DFT results

indium phosphide [F4̄3m, no. 216], ordered alloy with gallium at a site fraction x = 1/4 on the indium sublattice, charge-neutral In₃GaP₄ cell with P4̄3m symmetry, under [111] uniaxial tensile stress, remaining stresses zero / r2SCAN meta-GGA / shortest Ga-P distance (among the unstrained crystal's neighbours, at the highest stress): 2.39 Å / longest Ga-P distance (among the unstrained crystal's neighbours, at the highest stress): 2.87 Å / shortest In-P distance (among the unstrained crystal's neighbours, at the highest stress): 2.56 Å / longest In-P distance (among the unstrained crystal's neighbours, at the highest stress): 2.80 Å